DFT results

La3Te2S (P-3m1), at 4 GPa; DFT (PBEsol) (remark: doubtful: two programs disagree under PBEsol); Drude plasma energy (mean over directions) 3.983 eV; Drude plasma energy (along c) 4.156 eV
In2GaAs2Sb (P-3m1), +1.12% shear strain between [0001] and [1-100]; DFT (PBEsol) (remark: doubtful: differences from other cells or methods may come from unequal k-meshes, smearings or other settings); Drude plasma energy (mean over directions) 6.162 eV; resistivity times mean free path, ρλ (mean over directions) 12.73 10⁻¹⁶ Ω m²
TaNiP (No. 187); DFT (r2SCAN) (remark: doubtful); Drude plasma energy (mean over directions) 1.871 eV; Drude plasma energy (in the basal plane) 1.842 eV
HfPdCu4 (F-43m); DFT (PBEsol); Drude plasma energy (mean over directions) 2.949 eV; resistivity times mean free path, ρλ (mean over directions) 24.50 10⁻¹⁶ Ω m²; Poisson's ratio (Hill average) 0.328; longitudinal speed of sound in a polycrystal 4.899 km/s; transverse speed of sound in a polycrystal 2.478 km/s; elastic Debye temperature 350.8 K
W$_{2}$IrPt (No. 123); SOGGA; Drude plasma energy (mean over directions) 6.273 eV; Drude plasma energy (in the basal plane) 6.927 eV; resistivity times mean free path, ρλ (mean over directions) 9.965 10⁻¹⁶ Ω m²; resistivity times mean free path, ρλ (in the basal plane) 8.321 10⁻¹⁶ Ω m²; resistivity times mean free path, ρλ (along c) 16.48 10⁻¹⁶ Ω m²
AlZr2Au3 (P4/mmm); DFT (r2SCAN); Drude plasma energy (mean over directions) 6.183 eV; Drude plasma energy (in the basal plane) 6.825 eV; resistivity times mean free path, ρλ (mean over directions) 8.607 10⁻¹⁶ Ω m²; resistivity times mean free path, ρλ (in the basal plane) 6.908 10⁻¹⁶ Ω m²
Zn3Al (R-3m), on the lattice of Au3Al; DFT (r2SCAN); Drude plasma energy (mean over directions) 9.726 eV; Drude plasma energy (in the basal plane) 10.43 eV; Drude plasma energy (along c) 8.129 eV; resistivity times mean free path, ρλ (mean over directions) 7.716 10⁻¹⁶ Ω m²; resistivity times mean free path, ρλ (in the basal plane) 6.841 10⁻¹⁶ Ω m²; resistivity times mean free path, ρλ (along c) 10.37 10⁻¹⁶ Ω m²
BaSrZn2SiSn (P3m1); DFT (r2SCAN) (remark: doubtful); Drude plasma energy (mean over directions) 2.057 eV; Drude plasma energy (in the basal plane) 2.444 eV; Drude plasma energy (along c) 0.867 eV; resistivity times mean free path, ρλ (along c) 180.0 10⁻¹⁶ Ω m²
V$_{3}$PtN (No. 221); DFT (PBEsol); Drude plasma energy (mean over directions) 4.674 eV; resistivity times mean free path, ρλ (mean over directions) 7.567 10⁻¹⁶ Ω m²; Poisson's ratio (Hill average) 0.283; longitudinal speed of sound in a polycrystal 6.688 km/s; transverse speed of sound in a polycrystal 3.679 km/s; elastic Debye temperature 537.0 K
HfSe (P63/mmc); DFT (PBEsol); Drude plasma energy (mean over directions) 3.544 eV; Drude plasma energy (in the basal plane) 3.502 eV; Drude plasma energy (along c) 3.626 eV; resistivity times mean free path, ρλ (mean over directions) 24.82 10⁻¹⁶ Ω m²; resistivity times mean free path, ρλ (in the basal plane) 23.69 10⁻¹⁶ Ω m²; resistivity times mean free path, ρλ (along c) 27.44 10⁻¹⁶ Ω m²
Ti$_{2}$TaSi$_{3}$ (No. 47); DFT (r2SCAN) (remark: doubtful); Drude plasma energy (mean over directions) 6.098 eV
CdGaSn2 (P4/mmm), on the lattice of InGaSn2; DFT (PBEsol); Drude plasma energy (mean over directions) 9.210 eV; Drude plasma energy (in the basal plane) 9.741 eV; Drude plasma energy (along c) 8.045 eV; resistivity times mean free path, ρλ (mean over directions) 7.986 10⁻¹⁶ Ω m²; resistivity times mean free path, ρλ (in the basal plane) 7.166 10⁻¹⁶ Ω m²; resistivity times mean free path, ρλ (along c) 10.36 10⁻¹⁶ Ω m²
Cu$_{3}$Ga$_{2}$Al (No. 123); DFT (PBEsol); Drude plasma energy (mean over directions) 8.187 eV; Drude plasma energy (in the basal plane) 9.199 eV; Drude plasma energy (along c) 5.644 eV; resistivity times mean free path, ρλ (mean over directions) 8.905 10⁻¹⁶ Ω m²; resistivity times mean free path, ρλ (in the basal plane) 7.211 10⁻¹⁶ Ω m²; resistivity times mean free path, ρλ (along c) 16.80 10⁻¹⁶ Ω m²
TiTaMoRh (F-43m); DFT (PBEsol); Drude plasma energy (mean over directions) 4.032 eV; resistivity times mean free path, ρλ (mean over directions) 15.71 10⁻¹⁶ Ω m²; Poisson's ratio (Hill average) 0.303; longitudinal speed of sound in a polycrystal 5.660 km/s; transverse speed of sound in a polycrystal 3.007 km/s; elastic Debye temperature 402.8 K
yttrium monocarbide (No. 166); DFT (r2SCAN) (remark: doubtful); Drude plasma energy (mean over directions) 3.195 eV; Drude plasma energy (in the basal plane) 3.753 eV
Y$_{3}$InN (No. 221); DFT (PBEsol); Drude plasma energy (mean over directions) 3.145 eV; resistivity times mean free path, ρλ (mean over directions) 22.92 10⁻¹⁶ Ω m²; Poisson's ratio (Hill average) 0.202; longitudinal speed of sound in a polycrystal 5.554 km/s; transverse speed of sound in a polycrystal 3.393 km/s; elastic Debye temperature 400.7 K